PbSn₇O₁₆ (space group No. 3) by a photodiode's simulation (drift-diffusion, with HSE06's gap and AMSET on r2SCAN's bands) => photodiode 3 dB bandwidth 10.36 GHz, bandwidth-efficiency product 10.36 GHz, saturation current density J_sat 572.8 A/cm², QE (λ = 355 nm) 100 %
Bi₆UO₁₂ (space group No. 148) by DFT (r2SCAN) => magnetization M 0.0 μB/atom
ε-Cu₃Sn (space group No. 59), (201) facet by DFT (r2SCAN) => electron work function 4.5 eV
Ta₃SeS₈ (space group No. 11) by r2SCAN+D3 => volume 18 Å^3/atom
HoIn (space group No. 221) by DFT (r2SCAN) => width of the hyperbolic energy window 0.00 eV, CIE 1976 a,b chroma 2, CIE L* 82, CIELAB a* 1, b* value -2, lowest of the three principal plasma energies 4.14 eV
HgWSe₂ (space group No. 187) by HSE06+D3 => magnetization M 0.0 μB/atom
KCoMn₂O₆ (space group No. 2) by r2SCAN+U => magnetization M 0.0 μB/atom
HfZr₅C₆ (space group No. 12) by DFT (r2SCAN) => resistivity ρ at 300 K 17 μΩ-cm
Ca₂RhVO₆ (space group No. 14) by r2SCAN+U => shear modulus 89 GPa, E 232 GPa
ZnInNS (space group R3m) by r2SCAN+rVV10 => shear modulus 40 GPa, E 108 GPa
Bi₂OSe₂ (space group No. 12) by hybrid DFT (HSE06) => calculated energy band gap 1.4 eV
RbNaMgCl₄ (space group No. 62), temperature: 300 by Boltzmann equation in PET-MAD, on a structure that the potential relaxed and DFT didn't => relative coherence contribution to the lattice thermal conductivity at room temperature (BTE, machine-learned potential) 30.81 %, 4ph share of the total scattering rate of heat-carrying phonons at room temperature (phonon BTE with an ML potential) 14.5 %, phonon mean free path at 50% cumulative lattice thermal conductivity at room temperature (BTE, machine-learning potential) 9.9 nm, κL along a at room temperature (MLIP, BTE) 0.55 W m⁻¹ K⁻¹, b-axis lattice thermal conductivity at room temperature (machine-learned interatomic potential, phonon BTE) 0.55 W m⁻¹ K⁻¹, phonon thermal conductivity along the c axis at room temperature from the BTE with an ML potential 0.71 W m⁻¹ K⁻¹
AgNb₃Ru₃Te₈ (space group No. 146) by DFT (PBEsol) => volume 24 Å^3/atom
BaCaHgSb₂ (space group No. 36), temperature: 300 by Boltzmann equation in PET-MAD, on a structure that the potential relaxed and DFT didn't => average κL at room temperature (MLIP, BTE) 0.75 W m⁻¹ K⁻¹, lattice thermal conductivity along the most conductive direction at room temperature from the Boltzmann transport equation with a machine-learned potential 0.96 W m⁻¹ K⁻¹, κL along the lowest-κ direction at room temperature (MLIP, BTE) 0.54 W m⁻¹ K⁻¹, κL,max/κL,min at room temperature (MLIP, BTE) 1.78, isotropic average of κl at room temperature in the absence of isotopic disorder (MLFF-based Boltzmann transport calculation) 0.76 W m⁻¹ K⁻¹, phonon ⟨Γ/ω⟩ at room temperature (MLIP, BTE) 3.20 %
Cs3Bi2NbV2O12 (space group C2/c), (130) surface by DFT (r2SCAN) => surface energy 0.4 J/m^2
Na₂Mg₃F₈ (space group No. 12), (100) facet by r2SCAN+rVV10 => surface energy 0.4 J/m^2